Simulation summary

Within LDA, a (111)-oriented BaTiO3/BaSnO3 perovskite superlattice (3 and 1 cation planes in turn, stress-free) (remark: not checked against measurements) is found to have a total energy relative to the perovskite end members (0.75 BaTiO3 + 0.25 BaSnO3) of -8.6 meV per formula unit.